4H-SiC (space group P63mc), B on Si's site next to Mg on Si's site, 4H polytype, charge -1, C1 symmetry by PBEsol at r2SCAN's lattice (remark: the ground state's spin is unsure) => smallest bond length r(B–C) at the defect centre 1.663 angstrom